Calculated properties

[r2SCAN, of the electrons alone, at long wavelengths] Cs2TiF6 (P-3m1): refractive index n = 1.535, birefringence Δn = 0.029
[r2SCAN+rVV10] RbMgSbCl6 (F-43m): net magnetization = 0.0 μB/atom
[an independent-particle absorption spectrum (r2SCAN+rVV10, shifted to HSE06's gap)] Y2O2(O2) (C2/m), gap: HSE06, wavelength: 589, thickness: 500: calculated absorption onset offset E_onset − Eg = 0.25 eV, index of refraction n for 589 nm light = 1.94, Δn at 589 nm = 0.152
[DFT (r2SCAN)] KLiMoO4 (Cc): r2SCAN high-frequency relative permittivity = 2.63
[DFT (r2SCAN)] IrP (Pnma): net magnetization = 0.0 μB/atom
[r2SCAN+rVV10 with independent particles and HSE06's gap] rhombohedral BaTiO3 (R3m): ion-clamped dielectric constant within the independent-particle approximation (IPA) = 4.97, Abbe number = 22.0, polarization anisotropy of the absorption onset = 0.04 eV, theoretical maximum solar cell efficiency for a film 500 nm thick = 0.0 %, linear absorption coefficient at a wavelength of 589 nm = 0.00 per μm; vs lab value: BaTiO3 (P4mm): electronic permittivity = 5.8 (square of refractive index)
[an independent-particle absorption spectrum (r2SCAN+rVV10, shifted to HSE06's gap)] chalcopyrite CuGaTe2: Δn at 589 nm = 0.023, index of refraction n for 589 nm light = 4.07, calculated absorption onset offset E_onset − Eg = 0.07 eV; vs lab value: refractive index = 3.3 (chalcopyrite)
[DFT (r2SCAN)] L12 YPt3 (Pm-3m): net magnetization = 0.0 μB/atom
[DFT (r2SCAN)] Sr2CeO4 (Pbam): volume = 16 Å³ per atom
[DFT (r2SCAN)] YIrC (P42/mmc): volumetric mass density = 9.81 g cm⁻³, energy above the lowest-energy combination of other phases = 21 meV atom⁻¹, atomization energy per atom = 6.91 eV/atom, density of states at the Fermi level = 0.39 per eV per atom
[hybrid DFT (HSE06)] Cs2Sn2S3 (I213): calculated bandgap energy = 1.6 eV
[hybrid DFT (HSE06)] K2MgSnTe4 (I-42m): calculated minimum direct energy gap = 1.78 eV, calculated electronic band gap Eg with SOC included = 1.48 eV
[r2SCAN+D4] monoclinic beta-MoO3: formation enthalpy = -2.1 eV/atom; vs lab value: MoO3 (orthorhombic MoO3 type, Pnma): formation enthalpy = -180.3 kcal/mol (298 K)
[DFT (r2SCAN)] brannerite-type MgV2O6: high-frequency dielectric constant ε∞ = 4.67, wavenumber of the softest optical phonon = 158 cm⁻¹, ω_max(Γ) with LO–TO splitting = 1014 cm⁻¹, highest principal index of refraction = 2.35, largest principal Born effective charge of V = 6.54 e
[DFT (r2SCAN)] TaO(PO4) (P41) (remark: without LO-TO splitting): maximum zone-center phonon frequency (no LO-TO splitting) = 1178 cm⁻¹
[r2SCAN+D4] PCl3 (R-3): calculated bandgap energy = 4.2 eV
[DFT (PBEsol)] Ti2AlO (P63/mmc): ξ_clean = 41 nm, electron–phonon coupling constant times mean square phonon energy = 648 meV², spread of SC gap Δ(k) over the FS = 37 %, clean-limit London penetration depth = 89 nm, logarithmic average phonon frequency ω_log = 26.0 meV
[r2SCAN+rVV10] Gd2SnS4 (I-42d): calculated bandgap energy = 1.8 eV
[DFT (r2SCAN)] Pt2Sc2O7 (Fd-3m): formation enthalpy = -2.2 eV/atom
[r2SCAN, static, by perturbation theory] K3VO4 (I-42m): static Kurtz–Perry coefficient dKP = 1.56 pm/V, maximum co-polarised NLO coefficient d in the static limit = 2.14 pm/V
[DFT (r2SCAN)] KLaPdO3 (C2/m): formation enthalpy = -2.2 eV/atom
[DFT (r2SCAN)] Cs2VOF5 (Cm): volume = 18 Å³ per atom
[vdW-DF3-opt2] K2Ag3Cl (P321): net magnetization = 0.0 μB/atom
[DFT (r2SCAN)] Li2MgPt4Zn (I41/amd): volume = 14 Å³ per atom